Simulation summary

Within optB88-vdW, a free-standing 2D crystal of BiSbSeTe2 (R3m) (N = 3 layers) (remark: doubtful) is found to have an ionization potential of 3.63 eV.